Calculated properties

formula  case  functional  remark  result
the gas-phase ion-pair formation e⁻ + ZnEt(SH) → ZnEt⁺ + SH⁻ + e⁻  -  B2GP-PLYP-D3(BJ)//ωB97X-D3(BJ)  not checked against measurements  thermochemical threshold energy at 0 K 8.35 eV
gaseous SeCl(NMe2)⁻  doublet, in loosely held pieces, anion of: chloro(dimethylamido)selenium  ωB97X-D3(BJ)  -  Hirshfeld charge on the Se atom -0.17 e; Hirshfeld charge on the Cl atom -0.79 e; Hirshfeld spin population on the Se atom 0.54; Hirshfeld spin population on the Cl atom 0.00
clean Co(0001)  reaction AlMe3 → AlMe2* + Me* (AlMe3 = trimethylaluminium), 0.84 nm² cell, gas at 10 Pa  transition-state theory on optB88-vdW//r2SCAN+rVV10  r2SCAN+rVV10 missed its lab check on sticking probabilities; a lower, reacted state exists; no saddle was found; the adsorbed molecule has a nearly broken bond  log10 of the forward rate per site in s⁻¹, ignoring the reverse reaction (250 °C) 4.4
amorphous InGaZnO4 of low density (5.53 g/cm³)  O atom (bonded to 2 Ga and 1 Zn at 1.86 to 1.95 Å), defect-free, quenched sample 6  r2SCAN meta-GGA  such values missed their lab check; a learned potential made the glass  quadrupole coupling C_Q of ¹⁷O 4.66 MHz; field-gradient asymmetry η 0.77